Zr$_{4}$ZnInC$_{2}$ (Amm2, orthorhombic) by PBEsol -> electronic DOS in a window of about ±0.4 eV centered on the Fermi energy 0.576 states/eV per atom
BaUTe$_{4}$ (C2/m, monoclinic) by PBEsol+SOC -> electronic DOS in a window of about ±0.4 eV centered on the Fermi energy 1.019 states/eV per atom, maximum atom-resolved spin moment 1.737 μ_B, highest atom-resolved orbital moment m$_{L}$ in absolute value 2.822 μ_B
Y2Pd3AgAl4 (C222), In substituting for Pd (4-fold site), 1 in 9 by HSE06 -> electronic DOS in a window of about ±0.4 eV centered on the Fermi energy 0.464 states/eV per atom
V$_{2}$MoCr (Fm-3m, cubic), neutral antisite vanadium on the molybdenum sublattice, 32-atom cell by HSE12s -> electronic DOS in a window of about ±0.4 eV centered on the Fermi energy 0.880 states/eV per atom
IrRh$_{2}$NiAl$_{4}$ (R-3m, rhombohedral), neutral antisite nickel on the iridium sublattice (Ni$_{Ir}$), 32-atom cell by LDA -> electronic DOS in a window of about ±0.4 eV centered on the Fermi energy 0.489 states/eV per atom
Co$_{2}$AlGe (P4/mmm, tetragonal), indium incorporated on the germanium sublattice (In$_{Ge}$), 1 in 8 by LDA (remark: doubtful: the cells may be in different spin or electronic states, so their differences needn't come from the stated change) -> electronic DOS in a window of about ±0.4 eV centered on the Fermi energy 0.656 states/eV per atom
ScPtZn (P31m), neutral Sc-on-Zn antisite, 27-atom cell by PBEsol -> electronic DOS in a window of about ±0.4 eV centered on the Fermi energy 0.669 states/eV per atom
La$_{2}$Pt$_{3}$Sn (P6$_{3}$/mmc, hexagonal), aluminum incorporated on the tin sublattice (Al$_{Sn}$), 1 in 6 by PBEsol -> electronic DOS in a window of about ±0.4 eV centered on the Fermi energy 0.716 states/eV per atom
Pt2Cu (C2/m), Zn substituting for Cu (next to 2 Cu and 10 Pt), 25% Zn by r2SCAN -> electronic DOS in a window of about ±0.4 eV centered on the Fermi energy 0.730 states/eV per atom
Ta2Mn (I4/mmm), neutral Mn vacancy, 27-atom cell by r²SCAN+SOC -> electronic DOS in a window of about ±0.4 eV centered on the Fermi energy 0.460 states/eV per atom
ScIn$_{2}$S$_{4}$ (C2/m, monoclinic) by rev-vdW-DF2 -> electronic DOS in a window of about ±0.4 eV centered on the Fermi energy 0.487 states/eV per atom
Ca$_{2}$LaYGa$_{4}$Si$_{2}$Ge$_{2}$ (C2/m, monoclinic) by r2SCAN -> electronic DOS in a window of about ±0.4 eV centered on the Fermi energy 0.336 states/eV per atom, E$_{mix}$ (ref. Ca$_{2}$LaYGa$_{4}$Si$_{4}$ and Ca$_{2}$LaYGa$_{4}$Ge$_{4}$, both C2/m) 3.523 meV/atom
MgY2Pd3 (P4/mmm) by WC -> electronic DOS in a window of about ±0.4 eV centered on the Fermi energy 0.477 states/eV per atom
Hf$_{4}$ZrC$_{4}$N (R3m, rhombohedral), titanium incorporated on the zirconium sublattice (Ti$_{Zr}$), 1 in 4 by BEEF-vdW -> electronic DOS in a window of about ±0.4 eV centered on the Fermi energy 0.163 states/eV per atom
ε-Fe$_{5}$Al$_{8}$, beryllium incorporated on the iron sublattice (Be$_{Fe}$) (12-fold site), 1 in 10 by r2SCAN -> electronic DOS in a window of about ±0.4 eV centered on the Fermi energy 0.408 states/eV per atom, DOS spin polarization near E$_{F}$ -26.11 %, net spin magnetic moment per cell 15.14 μ_B, maximum atom-resolved spin moment 2.302 μ_B
Mg$_{4}$PdBi (C2/c, monoclinic) by r2SCAN -> electronic DOS in a window of about ±0.4 eV centered on the Fermi energy 0.310 states/eV per atom